Calculated properties

| Compound | Symmetry | Case | Theory | Remark | Result |
|---|---|---|---|---|---|
| Bi9La2Sr | P4/mmm | - | AM05 | - | DOS within ~0.4 eV of EF 0.518 states/eV per atom |
| Pd5ScSi | P4/mmm | Si-site Ni, 1/4 substitution | r2SCAN | - | DOS within ~0.4 eV of EF 0.445 states/eV per atom; spin polarization P close to the Fermi level -19.30 %; total spin moment per cell 1.279 μB; max. atomic spin moment ms 1.004 μB |
| Bi2Te3-type In2Te3 | R-3m | - | BEEF-vdW | - | DOS within ~0.4 eV of EF 0.353 states/eV per atom |
| WB2 | R-3m | W-site Ti, 7.14% Ti doping | HSE06 | - | DOS within ~0.4 eV of EF 0.236 states/eV per atom |
| AuPtTi6 | Pm-3 | neutral Ti vacancy, cell size N_atoms = 32 | HISS | - | DOS within ~0.4 eV of EF 0.686 states/eV per atom |
| FeHf2Si2 | C2/m | Si-site As (next to 1 Fe, 7 Hf and 1 Si), 1/12 substitution | PBEsol | - | DOS within ~0.4 eV of EF 0.567 states/eV per atom |
| VPd3 | Pm-3m | Y substituting for Pd, 1 in 24 | r2SCAN | doubtful | DOS within ~0.4 eV of EF 0.798 states/eV per atom; spin polarization P close to the Fermi level 63.68 %; total spin moment per cell 15.53 μB |
| FeCoPt6 | Fm-3m | - | r2SCAN | - | DOS within ~0.4 eV of EF 0.741 states/eV per atom; spin polarization P close to the Fermi level -17.80 %; isotropic shear modulus μ (Hill approximation) 97.71 GPa; VRH-averaged elastic modulus E 258.8 GPa; elastic stiffness constant C11 339.6 GPa; elastic stiffness constant C12 198.3 GPa |